When Cu5PdSi2 (No. 71) is calculated with r2SCAN meta-GGA, the Pd-site Vzz is 7.22 ×10²¹ V/m², the Pd-site field-gradient asymmetry parameter is 0.90, the Pd quadrupolar coupling constant CQ (absolute value) is 115 MHz, the frequency of the uppermost Pd NQR line is 31.0 MHz, the Si-site Vzz is 3.78 ×10²¹ V/m² and the Si-site field-gradient asymmetry parameter is 0.02.
We ran r2SCAN meta-GGA on Rh2CrSe4 (No. 12) and found that its average Bader volume per Cr atom is 11.1 Å³, its average Bader volume per Rh atom is 15.6 Å³ and its average Bader volume per Se atom is 23.2 Å³.
We ran r2SCAN meta-GGA on GaNi3La (No. 74) and found that its (ρλ)_max (worst transport axis) is 26.3 ×10⁻¹⁶ Ω m².
When Cu2La2O5 (No. 12) is calculated with r2SCAN meta-GGA, the n-type DOS effective mass is 14 m_e, the 300 K effective density of conduction-band states NC is 1.3e+21 cm⁻³, the energy difference from the first conduction band to the next with the same spin is 0.54 eV, the hole effective mass mp* is 1.2 m_e, the hole density-of-states effective mass is 6.5 m_e and the 300 K effective density of valence-band states NV is 4.1e+20 cm⁻³.
When AlPd3Sr2Ge4 (No. 115) is calculated with r2SCAN meta-GGA, the shortest Pd–Ge bond length is 2.54 Å, the shortest Al–Ge bond length is 2.61 Å and the shortest Sr–Ge bond length is 3.29 Å.
When Rh6Mg5Y (No. 65) is calculated with r2SCAN meta-GGA, the mean net atomic charge of Y from Bader analysis is 1.55 e, the mean net atomic charge of Mg from Bader analysis is 1.58 e and the mean net atomic charge of Rh from Bader analysis is -1.57 e.
We ran r2SCAN meta-GGA on BaZnCm2O5 (No. 140) and found that its energy above the hull (EAH) is 0.0 meV atom⁻¹, its cohesive energy is 5.78 eV per atom, its ρ_calc is 9.92 g cm⁻³, its total magnetic moment is 0.00 μB per formula unit and its energy of formation including the spin-orbit interaction is -2.953 eV per atom.
We ran r2SCAN meta-GGA on Sn2Pt9Zr (No. 123) and found that its C11 is 301 GPa, its C12 is 189 GPa, its C13 is 188 GPa, its C33 is 294 GPa, its C44 is 86.1 GPa and its C66 is 95.6 GPa.